DFT results

When Rb2CuPo2 (space group Ibam, No. 72) (+0.5% biaxial strain in the (001) plane) is calculated with r2SCAN, the maximum distance from Po to its first-shell neighbors is 2.714 Å and the (001) out-of-plane strain is -0.284 %.